Simulation summary

With RPBE at r2SCAN's lattice, we obtain for a Sb(Si)-N(i) pair in Si (charge +1, Cs symmetry, local vibrational mode: the highest of 2) a harmonic wavenumber for a supercell of 64 lattice sites with single-k-point sampling of 903 1/cm.